According to r2SCAN+D3(BJ)-ATM, a neutral Sc-on-In antisite (site 2 of 2) in YSc5In2N8 (space group R3m) (48-atom cell, from the pure elements) (remark: doubtful: it includes the strain energy of another functional's geometry) has an E_form of -4.47 eV.
At the DFT-r2SCAN level, the neutral V_Te defect (3-fold site) in digallium pentatelluride (Ga2Te5) (space group I4/m) (tellurium-rich, 28 atoms/cell) shows an E_form of 2.22 eV.
At the PET-OMat-S+D3(BJ) (machine-learned potential) level, the neutral V_N defect (site 1 of 3) in ordered Sc0.6Al0.4N (space group R-3m) (40-atom supercell, elemental reference states) shows an E_form of 4.01 eV.
At the BLYP level, the neutral V_Ga defect in B2 GaNi (gallium-rich, 32 atoms/cell) (remark: doubtful: it includes the strain energy of another functional's geometry) shows an E_form of 0.08 eV.